DFT results

At the HSE level, Al<sub>2</sub>NiMo (space group P4mm) shows an electronic density of states near the Fermi level (within about 0.2 eV) of 0.398 states/eV per atom and a ⟨v<sub>F</sub>⟩ of 4.813 10⁵ m/s.
According to HSE, TlKS (space group P3m1) (remark: doubtful: it includes the strain energy of another functional's geometry) has a formation energy of -0.75 eV atom⁻¹.
According to rev-vdW-DF2, Sn<sub>3</sub>Mg (space group I4/mmm) has a theoretical energy band gap of 0.00 eV.
According to GGA-PBEsol, Fe<sub>2</sub>RuCuSr<sub>2</sub>Si<sub>4</sub> (space group C222) (remark: doubtful) has a net spin moment of 0.04 μB/atom.
At the B1WC level, Cs<sub>3</sub>FrBr<sub>4</sub> (space group Cmmm) shows a theoretical minimum direct band gap of 5.443 eV.
According to r2SCAN+rVV10, CrGe<sub>2</sub> (space group P6<sub>2</sub>22) (on the lattice of CrSi2) has a theoretical energy band gap of 0.47 eV.
At the HSE level, TlLa<sub>2</sub>Te (space group Cmcm) shows a theoretical energy band gap of 0.00 eV.
At the SevenNet-l3i5 (machine-learned potential) level, MgCu5 (space group P-62m) shows a c<sub>44</sub> of 40.16 GPa, an isotropic Poisson ratio (VRH) of 0.365, a polycrystalline longitudinal sound velocity of 4.600 km s⁻¹, a transverse sound velocity v<sub>t</sub> of the polycrystalline aggregate of 2.122 km s⁻¹ and a θ<sub>D</sub> from the mean sound velocity of 304.5 K.
At the r2SCAN+D3(BJ) level, TiHf<sub>2</sub>Se<sub>4</sub>S<sub>2</sub> (space group P-1) shows an average volume per atom of 23.3 Å^3/atom.
At the PET-OMAD-S (machine-learned potential) level, InAgTeSe (space group P1) shows a formation energy of -0.24 eV atom⁻¹.
According to rVV10, Sn2NiF6 (space group P-3) has a net spin moment of 0.22 μB/atom.
According to r²SCAN, IrWTa<sub>2</sub> (space group Fm-3m) has a room-temperature resistivity of 29.9 uOhm cm.